DFT results

Crystal & Case & Method & q$_B$(reacting Ga, TS) [e] & q$_B$(reacting Cl, TS) [e] & q$_B$(reacting As, TS) [e] & q$_B$(reacting H, TS) [e] \\
\hline
otherwise clean 2×2 reconstruction of the GaAs(111)A face & reaction AsH2C(CH3)3(g) + Cl* → AsHC(CH3)3* + HCl(g) (exchange with a surface group; the molecule's H atom bonds to the surface group's Cl atom, and the rest of the molecule stays on the surface) at a surface Ga atom, H on an adjacent As, 1.66 nm² surface cell & r2SCAN+rVV10 & 0.72 & -0.41 & 0.17 & 0.29 \\